Computed values

r2SCAN gives orthorhombic ThCo3 (Pnma) a modulus of elasticity in shear of 33 GPa and a Young's modulus of 91 GPa.

r2SCAN gives tetragonal KNb2Ni8Bi2 (I4/mmm) a modulus of elasticity in shear of 40 GPa and a Young's modulus of 102 GPa.

r2SCAN predicts that orthorhombic Li3Ga3As4O12 (P2_12_12) has a modulus of elasticity in shear of 20 GPa and a Young's modulus of 53 GPa.

r2SCAN predicts that hexagonal MgW2CN2 (P6_3/mmc) has a modulus of elasticity in shear of 234 GPa and a Young's modulus of 562 GPa.

r2SCAN gives triclinic Li2GdScNb20O32 (P1) a modulus of elasticity in shear of 49 GPa and a Young's modulus of 126 GPa.

r2SCAN predicts that tetragonal Cu2Au5In (I4/mmm) has a modulus of elasticity in shear of 26 GPa and a Young's modulus of 73 GPa.

r2SCAN predicts that monoclinic MgFeSi2N4 (P2_1) has a modulus of elasticity in shear of 107 GPa and a Young's modulus of 272 GPa.

r2SCAN predicts that cubic Ni2NbIn (Fm-3m) has a modulus of elasticity in shear of 58 GPa and a Young's modulus of 157 GPa.